Calculated properties

According to r²SCAN, a (001)-oriented LaPd$_2$Ga$_2$ surface (P4/nmm, tetragonal) (terminated by Ga over 2 Pd and, on the other side, terminated by La over Pd) has an average surface energy of 1.26 J/m2 and an average isotropic surface stress (positive = tensile) of 1.7 N/m.